Simulation summary

## C11H10N2O6 [P-1]
HSE06 hybrid DFT results
computed energy gap: 3.36 eV

## ZnNiPdF6 (zinc nickel palladium fluoride) [P-31c]
r2SCAN+U results
computed energy gap: 2.02 eV